Simulation summary

- Ag₃SO₄F (space group #215): GGA-PBEsol volume per atom 13.6 Å3/atom
- ordered AgGaS₁.₅Se₀.₅ (space group #5): DFT-LDA volume per atom 21.1 Å3/atom
- SrTlB₂O₆ (space group #148): DFT-LDA volume per atom 12.5 Å3/atom
- ordered Y₃MgAl₀.₅In₁.₅ (space group #107): PET-MAD-S 1.6 (machine-learned potential) volume per atom 26.3 Å3/atom
- SnPb₃CGe₃ (space group #156): HSE volume per atom 27.3 Å3/atom
- RbMgTlF₄ (space group #107), -1.2% isotropic strain within the (001) plane: GGA-PBEsol volume per atom 16.0 Å3/atom
- Y6Zn4GaSn (space group C2/m): r²SCAN volume per atom 23.3 Å3/atom
- CaRhAs (space group #187): SevenNet-l3i5 (machine-learned potential) volume per atom 21.2 Å3/atom
- ordered TiSi₀.₅Ge₀.₅ (space group #10): PET-OMAD-S (machine-learned potential) volume per atom 14.8 Å3/atom
- NbW (space group #65): r²SCAN volume per atom 16.8 Å3/atom
- In5AsSb4 (space group I-4m2): GGA-PBEsol volume per atom 33.3 Å3/atom
- ordered In₀.₂₅Ga₀.₇₅P₀.₂₅Sb₀.₅As₀.₂₅ (space group #25): SevenNet-l3i5 (machine-learned potential) volume per atom 27.2 Å3/atom
- Pb₆Bi₃IBr₂ (space group #12): SevenNet-l3i5 (machine-learned potential) volume per atom 36.9 Å3/atom
- Zr₂InC MAX phase: SevenNet-0 (machine-learned potential) volume per atom 18.6 Å3/atom
- SrCu2SiS3Se (space group P1), +0.8% biaxial strain in the (001) plane: PET-OMat-S (machine-learned potential) volume per atom 21.8 Å3/atom
- Cd₇Sn₃ (space group #12): BEEF-vdW volume per atom 25.6 Å3/atom